{"formula": "SiO2/Si(001) (model 3)", "case": "Si dangling bond (backed by three Si, a centre of the Pb family) near the interface, 0.9 Å into the Si from interface 1, total charge +1, reaction: Si-F → bare Si + F in a nearby bond", "xc": "HSE06", "remark": "one path at one site in one model; more than one step, with one saddle converged; not checked against measurements", "relative energy of the transition state, referenced to the neutral passivated site and a Si VBM hole [eV]": 3.20}